| compound | symmetry | method | result |
|---|---|---|---|
| Ba2Al4Ge3Si | P-4m2 | r²SCAN | mean Bader effective charge Q_B of Ba 1.22 e; mean Bader effective charge Q_B of Al 1.21 e; mean Bader effective charge Q_B of Ge -1.86 e; mean Bader effective charge Q_B of Si -1.72 e |
| Ca3Mn3N5 | P-1 | r²SCAN | mean Bader effective charge Q_B of Ca 1.45 e; mean Bader effective charge Q_B of Mn 1.25 e; mean Bader effective charge Q_B of N -1.62 e |
| NbCo5 | F-43m | r²SCAN | mean Bader effective charge Q_B of Nb 1.22 e; mean Bader effective charge Q_B of Co -0.24 e |
| BaSrNbO4 | I4mm | r²SCAN | mean Bader effective charge Q_B of Ba 1.51 e; mean Bader effective charge Q_B of Sr 1.60 e; mean Bader effective charge Q_B of Nb 2.46 e; mean Bader effective charge Q_B of O -1.39 e |
| SrCaAgAu | Amm2 | r²SCAN | mean Bader effective charge Q_B of Sr 1.32 e; mean Bader effective charge Q_B of Ca 1.37 e; mean Bader effective charge Q_B of Ag -1.15 e; mean Bader effective charge Q_B of Au -1.54 e |
| Ti5TaRh4 | P4/mmm | r²SCAN | mean Bader effective charge Q_B of Ti 1.34 e; mean Bader effective charge Q_B of Ta -0.79 e; mean Bader effective charge Q_B of Rh -1.47 e |
| rutile ZnF2 | - | r²SCAN | mean Bader effective charge Q_B of Zn 1.53 e; mean Bader effective charge Q_B of F -0.77 e |
| Mn2AlC | P6_3/mmc | r²SCAN | mean Bader effective charge Q_B of Mn 0.51 e; mean Bader effective charge Q_B of Al 0.33 e; mean Bader effective charge Q_B of C -1.34 e |